DFT results

We ran rev-vdW-DF2 on Ti(CH3)Cl3 adsorbed on Al-terminated γ-TiAl(110) precovered with 3.7 CH3CH(CH2)CH3 per nm² (1.37 nm² cell) (remark: the layer rearranges into a higher form than its reference, and a lower one may exist; may include a further rebuilding of the surface) and found that its longest Ti-Cl bond length within the adsorbate is 2.44 Å.